Simulation summary

Q: What does rev-vdW-DF2//r2SCAN+rVV10 give for the etch step (*Si)3Si• + HBr(g) → (*Si)3SiBr + H(g) (the dangling bond taking Br from HBr) on H-covered Si(111) with one adatom bound to each topmost Si (1.15 nm² cell) (remark: not checked against measurements)?
A: The adsorption energy E_ads before reaction (negative = exothermic) is -0.36 eV, the ΔE_rxn with reactants and products at infinite separation is 0.27 eV, the ΔE_rxn from isolated reactants to adsorbed products (before desorption) is 0.23 eV and the E_des of the gaseous product is 0.04 eV.

Q: What does r2SCAN+rVV10 give for the reaction O-H* + B(OEt)3 → O-B(OEt)2* + EtOH (first ligand exchange) on α-cristobalite SiO2(101) with 4.9 single silanols per nm² (1.63 nm² cell) (remark: not checked against measurements)?
A: The E_ads before reaction (negative = bound) is -1.09 eV, the energy of the separated products relative to the separated reactants is -0.35 eV, the reaction energy for the lowest-energy site found, between separated reactants and separated products is -0.51 eV, the energy of reaction from isolated reactants to adsorbed products, before any product desorbs is -1.01 eV and the ΔE_des of the gaseous product is 0.65 eV.